First-principles data

* SnGa4Zn3Ca2 [P-4m2], neutral V_Zn (8-fold site), 30-atom supercell, referenced to the pure elements: DFT (PBEsol) ΔE_f 0.49 eV
* Ag3Zn3Al [P63/m], neutral Al-on-Zn antisite, 28-atom cell, from the pure elements: HSE06 hybrid DFT (remark: doubtful: it includes the strain energy of another functional's geometry) ΔE_f 0.17 eV
* ThRaN2 [P63/mmc], neutral Th_Ra, 32-atom supercell, referenced to the pure elements: PET-MAD-S 1.6+D3(BJ) (machine-learned potential) ΔE_f -1.64 eV
* InSbGeTe4 [R3m], neutral Sb-on-Te antisite (next to 3 Ge and 3 Sb), 28-atom cell, from the pure elements: PET-OMat-S (machine-learned potential) (remark: doubtful: it includes the strain energy of another functional's geometry) ΔE_f 0.77 eV